We ran rev-vdW-DF2 on Ta(C2H4)I4/Al3Ta(110) (Al-terminated) and found that its longest Ta–I bond in the adsorbed species is 3.06 Å.